{"compound": "Au2Ag3Ba", "space_group": "No. 191", "method": "r²SCAN", "volume per atom [A^3/atom]": 22.5}
{"compound": "PbSb2S4", "space_group": "Pnma", "method": "r²SCAN", "volume per atom [A^3/atom]": 24.9}
{"compound": "beryllium selenide", "space_group": "No. 186", "method": "HSE", "volume per atom [A^3/atom]": 17.1}
{"compound": "YHf", "space_group": "P4/nmm", "method": "r²SCAN+D4", "volume per atom [A^3/atom]": 27.0}